rev-vdW-DF2 run on one gallium atom incorporated on the nickel sublattice of NiSi at 3.3 Å below the Ni/Si-terminated (010) face, axes b < a < c finished: Ga height above the topmost atoms of the clean surface = -3.23 Å, Ga offset from the lattice site = 0.12 Å, closest gallium–silicon contact distance = 2.44 Å, closest gallium–nickel contact distance = 2.57 Å, QTAIM charge of Ga = 0.18 e, maximum displacement of the host atoms = 0.27 Å
rev-vdW-DF2 run on Ga in place of one Ni atom 1.4 Å below the Al-terminated NiAl(100) surface (remark: run without spin, though it may be magnetic; metastable, as the impurity lies over 1 eV lower away from the site) finished: Ga height above the topmost atoms of the clean surface = -1.27 Å, Ga offset from the lattice site = 0.09 Å, closest gallium–aluminum contact distance = 2.61 Å, closest gallium–nickel contact distance = 2.61 Å, QTAIM charge of Ga = -0.95 e, maximum displacement of the host atoms = 0.31 Å